Ba₂Sr₂PbTe₅ (#38) by HSE06 → calculated band gap 1.94 eV
BaGeTe₃ (#2) by PBEsol → mass density 5.541 g/cm³, average nearest-neighbor distance 2.775 Å, unit-cell parameter a 5.804 Å, unit cell dimension b 7.647 Å, c 8.122 Å, Ge–neighbour distance averaged over the 4 closest atoms 2.616 Å
TaAu₂Cu, (110)-oriented film, about 8 Å thick, with Li for the outermost Au by HSE06 → calculated band gap 0.00 eV
CaPtAl4 (Cmcm), (110) surface, 12.1 Å film by r2SCAN → E_surf 1.30 J/m2
V₄MnIr₅ (#123), Ta substitutional on vanadium (site 2 of 2), 12.5% Ta by r2SCAN (remark: doubtful) → net spin magnetisation per cell 13.72 μB, largest atomic spin magnetic moment 3.651 μB
RbAgI₂ (#119), neutral Ag interstitial, 36-atom cell by r2SCAN (remark: doubtful: the moment doesn't fit the electron count, so bands are partly filled on this k-mesh) → net spin magnetisation per cell 0.750 μB, largest atomic spin magnetic moment 0.165 μB
Fe₂Ga₂S₅, In substitutional on Fe in a sheet, 1 in 8 by HISS (remark: not the ground state; doubtful: this k-mesh is coarse for a metal) → workfunction 3.29 eV
Ra₂LuMoO₆ (#225) by SOGGA → D(E) averaged from about 0.4 eV below to about 0.4 eV above E_F 0.359 states/eV per atom